Formula & Theory & Remark & Result \\
\hline
cyclo[C(CHCH2)CHCHCHCHCH] adsorbed on Ru(0001) & optB88-vdW//rev-vdW-DF2 & the same calculation in rev-vdW-DF2 missed its lab check & adsorbate binding energy (negative = attractive) -3.39 eV; ΔE$_f$ [CH$_4$(g)/H$_2$(g) reference] 5.40 eV \\
SiI$_4$ adsorbed on the Co/Si termination of CoSi(100) & rev-vdW-DF2 & this method missed its lab check; an adsorbate has partly split & adsorbate binding energy (negative = attractive) -3.47 eV; formation energy taking HI(g), SiH$_4$(g) and H$_2$(g) as reference states -6.13 eV \\